* isolated graphene monolayer, one impact of a neutral 50 eV Ar atom, incident at 75° from the normal, on a line that passes 1.77 Å from C at the top and 1.39 Å from C at the top, slab at 0 K, depths below the host's highest atom, negative above it: r2SCAN molecular dynamics (remark: one trajectory, not a mean) distance of the incident particle from the nearest target atom 0.8 fs into the simulation 3.50 angstrom, distance of the incident particle from the nearest target atom 5 fs into the simulation 3.38 angstrom, distance of the incident particle from the nearest target atom 9.2 fs into the simulation 3.17 angstrom, distance of the incident particle from the nearest target atom 13.4 fs into the simulation 3.07 angstrom, distance of the incident particle from the nearest target atom 17.6 fs into the simulation 2.96 angstrom, distance of the incident particle from the nearest target atom 21.8 fs into the simulation 2.73 angstrom
* amorphous SiC:H dielectric whose H atomic fraction is 42% (represented by Si40C44H60), reaction Si-CH3 + H2S → Si-SH + CH4 of one molecule with one Si-CH3 bond, at one 1.85 Å bond picked for a low transition state, with the attacked Si bonded to 4 C, and the leaving C to 3 H and 1 Si at angles of 105°, 111° and 116° to the bond: r2SCAN on r2SCAN+rVV10 geometries (remark: the same calculation in r2SCAN+rVV10 missed its lab check on reaction energies; the glass is a bond-switching model) overall reaction energy from the separated molecule and glass to the reacted glass and gaseous by-product (negative if exothermic) -0.68 eV